{"formula": "Hf3GeO2(AsO4)4", "sg": "Cm", "xc": "r2SCAN", "net moment [μB/atom]": 0.0}